Simulation summary

Formula & Space group & Case & Method & Electron affinity (EA) [eV] \\
\hline
CdO6SnW & P4_2nm, no. 102 & (100) slab, 4.8-Å-thick slab & HISS & 3.98 \\